First-principles data

r2SCAN predicts that a (2 1 1)-oriented surface of TiNiZn2 (space group Fm-3m) (non-spin-polarized) has a surface energy γ of 1.63 J/m².
r2SCAN gives a (1 1 0)-oriented surface of Ga4Al2P4S3 (space group Imm2) a surface energy γ of 0.76 J/m².
r2SCAN gives a (01-12)-oriented surface of Ir2Sn3 (space group P-3m1) a surface energy γ of 0.68 J/m².
r²SCAN+rVV10 predicts that the (10-10) surface of Ag6Sn3Ge4Si3P12 (space group R3) (remark: may be polar) has a surface energy γ of 1.06 J/m².